Calculated properties

| Crystal | Symmetry | Method | Debye temperature from elastic constants [K] |
|---|---|---|---|
| C₅Hf₂Ta₃ | Cm, #8 | MACE-MPA-0 (machine-learned potential) | 285.9 |